[rev-vdW-DF2] α-cristobalite SiO2(101) with 4.9 single silanols per nm², band of the symmetric N-C stretch of CH3 bonded to N (2 modes per cell) at the reacting site after the step O-H* + Mo(NMe2)4 → O-Mo(NMe2)3* + HNMe2, 1.6 nm² cell (remark: the product may have lower forms): mean length of the stretching bonds = 1.469 Å
[rev-vdW-DF2] Si(110) with adsorbed H covering the rest of the surface, band of the Si-C stretch of CH3 bonded to Si (mixed with the wag of SiH2 bonded to C and Ge; one mode per cell) at the reacting site after the step SiH3CH3(g) → SiH2CH3* + H* (at two bonded surface atoms (bare Ge and bare Ge)), 1.3 nm² cell (remark: the product may have lower forms): mean length of the stretching bonds = 1.884 Å
[DFT-PBEsol] β-phase Si3N4 (0001) surface with areal densities of 6.0 NH2/nm² and 6.0 NH/nm², band of the Si-N stretch of NH2 bonded to Si (mixed with the motion of the slab's own bonds; 5 modes per cell) at the reacting site before the step N-H* + Hf(NEtMe)4 → N-Hf(NEtMe)3* + HNEtMe, 1.5 nm² cell: mean length of the stretching bonds = 1.732 Å